DFT results

- BaLaAuGa (F-43m): HSE06 B_0 43 GPa
- cubic PdAgZn2 (Fm-3m): PBEsol (remark: without LO-TO splitting) highest-frequency Γ mode without LO–TO splitting 180 cm^-1